Computed values

Formula & Space group & System & Method & Remark & Result \\
\hline
aqueous-phase reaction of F⁻ with the tin silicate model cluster Si(OH)$_{3}$–OSn(OH)$_{3}$ that breaks the Si–O bond & - & microsolvated by 3 extra waters, 1 mol/L etchant, associative route & r2SCAN-D4/SMD//B3LYP-D4 & this method missed its lab check; includes the metal's uptake of water; the metal may hold too few waters; forms with a further bridge, which can be much lower, were left out & Gibbs energy of the reactant complex relative to the separated reactants (25 °C) -68.3 kJ/mol; Gibbs energy of the first transition state relative to the separated reactants (Si-F forms, 25 °C) -15.5 kJ/mol; Gibbs energy of the first intermediate relative to the separated reactants (adduct, 25 °C) -18.9 kJ/mol; Gibbs energy of the second transition state relative to the separated reactants (2 H transfers, 25 °C) -15.8 kJ/mol; Gibbs energy of the second intermediate relative to the separated reactants (adduct, 25 °C) -40.5 kJ/mol; Gibbs energy of the third transition state relative to the separated reactants (Si-O breaks, 25 °C) -30.8 kJ/mol \\
bixbyite In2O3 & Ia-3 & F on O's site next to interstitial F, charge +1, spin 1/2, about C1 symmetry, nucleus: In with 5 O at 2.10 to 2.23 Å and 1 F at 2.16 Å, 2.23 Å from the atom with the most spin & hybrid DFT (HSE06) & - & quadrupole coupling eQVzz/h of ¹¹⁵In 244 MHz; field-gradient asymmetry η 0.58; net spin on the atom (in its Voronoi cell) 0.001 electrons; net s spin on the atom (in its PAW sphere) -0.006 electrons; net p spin on the atom (in its PAW sphere) -0.002 electrons; net d spin on the atom (in its PAW sphere) 0.008 electrons \\
gas-phase EI fragmentation pathway BHFCl + e⁻ → BHF + Cl⁺ + 2e⁻ & - & - & r2SCAN-D4//ωB97X-D3(BJ) & not checked against measurements & thermochemical threshold energy at 0 K 18.25 eV \\
α-aluminum oxide & - & $\mathrm{Pt_{Al}}$ defect, direction-averaged, q = +1, n$_{def}$ = 1e20 cm⁻³, carrier-phonon scattering not included & r2SCAN + T-matrix and Boltzmann transport & this method missed its lab check on dopants that give free carriers; the defect's scattering is probably a little low & reduction of the lattice thermal conductivity at 300 K 35 %; added thermal resistivity at 300 K 14 m K/kW \\
(010) 180° DW in polar Pca21-phase Zr$_{0.75}$Hf$_{0.25}$O$_{2}$ & - & with the tetragonal pattern kept and the polar layers in register, cations ordered with one Hf in each 12-atom cell & r2SCAN+rVV10 & - & mean bond length of Hf (inside a domain) 2.144 Å; mean bond length of Zr (inside a domain) 2.160 Å; mean bond length of Hf (at the wall) 2.157 Å; mean bond length of Zr (at the wall) 2.179 Å; mean bond length of Zr (at the moving wall's transition state) 2.191 Å; mean bond length of Hf (at the moving wall's transition state) 2.175 Å \\
freestanding HfO$_{2}$ membrane with (111) faces and 5 cation layers, derived from the polar oIII polymorph (Pca2_1) & - & polar axis [001], H$_{2}$O-covered surfaces (1 H$_{2}$O/45 Å² each) & PBEsol on r2SCAN+rVV10 geometries & the same calculation in r2SCAN+rVV10 missed its lab check; includes the effect of the field from its faces' net charge & energy change from the bare film (per H2O taken up, negative if favorable) -1.620 eV \\
N at the [1$\bar{2}$10](20$\bar{2}$1) STGB in hcp Ru (tilt axis [1$\bar{2}$10], boundary plane (20$\bar{2}$1)) & - & A = 0.72 nm² per solute & DFT (r2SCAN) & not checked against measurements; the host has moments that may be an artifact & free-surface segregation energy from an interstitial site in bulk Ru (negative if bound) (solute left where the cleavage finds it) -2.80 eV \\
the gas-phase dissociative electron attachment e⁻ + HOCH2CH2OH → HOCH2CH2O + H⁻ & - & parent molecule: ethylene glycol & B2GP-PLYP-D3(BJ)//ωB97X-D3(BJ) & not checked against measurements & thermochemical threshold energy at 0 K 3.86 eV \\
gaseous TaCl4(OPh) & - & name: tetrachloro(phenoxo)tantalum & ωB97M-V//ωB97X-D3(BJ) & not checked against measurements & vertical ionization energy 8.97 eV; adiabatic ionization energy 8.37 eV; vertical electron affinity 1.71 eV; adiabatic electron affinity 2.41 eV; anion vertical detachment energy 2.75 eV \\
the reaction RuH(PF3)2* → Ru(PF3)2* + H* on Al-terminated RuAl(100) & - & - & r2SCAN+rVV10//rev-vdW-DF2 & the same calculation in rev-vdW-DF2 missed its lab check & activation barrier from the adsorbed reactant 0.86 eV \\
the reaction SiCl2(CH3)2* → SiCl(CH3)2* + Cl* on Cu(111) & - & - & harmonic transition-state theory on r2SCAN+rVV10//rev-vdW-DF2 & the same calculation in rev-vdW-DF2 missed its lab check on barriers & log10 of the forward rate constant in s⁻¹ (200 °C) 3.3; log10 of the forward rate constant in s⁻¹ (300 °C) 4.9; log10 of the forward rate constant in s⁻¹ (400 °C) 6.0; log10 of the backward rate constant in s⁻¹ (300 °C, per site at unit coverages) -0.8; log10 of the reaction probability per collision from the gas (300 °C) -6.5 \\
wurtzite Al$_{0.75}$Sc$_{0.25}$N in which Be replaces 18.8% of the cations and 6.25% of the N sites are left vacant for charge compensation & - & stress-free, single Al$_{27}$Sc$_{12}$Be$_{9}$N$_{45}$ special quasirandom structure, lowest-barrier path found without constraints for polarization reversal in 48 formula units & DFT (LDA) & not checked against measurements & switching barrier 32.1 meV per formula unit \\